Q: What does r2SCAN with a full core hole give for an O atom (neighbours Zn at 1.96 Å (which has 4 O), In at 2.05 Å (6 O), In at 2.07 Å (6 O)) in amorphous InGaZnO4 of low density (5.53 g/cm³) (defect-free, quenched sample 8, 1 eV broadening, energy scale calibrated to ZnO's measured peak) (remark: not checked against measurements; a learned potential made the glass)?
A: The O K-edge absorption cross section at the 1st of 3 peaks is 0.96 Mb, the cross section at the 2nd of 3 maxima in the O K-edge NEXAFS is 0.78 Mb and the O K-edge XANES intensity at the top of peak 3 of 3 (as a cross section) is 0.67 Mb.